Calculated properties

r2SCAN meta-GGA run on W2Al5 [P4/mbm], (100) surface, 4.6 Å film finished: mean nearest-neighbour distance = 2.582 Å, distance between the top and bottom atomic planes of the slab = 4.016 Å, shortest interatomic distance = 2.568 Å
DFT (PBEsol) run on Fe₅Al₄Si [P4/mmm], (110)-oriented surface, 8.0 Å film finished: mean nearest-neighbour distance = 2.423 Å, distance between the top and bottom atomic planes of the slab = 6.499 Å, shortest interatomic distance = 2.326 Å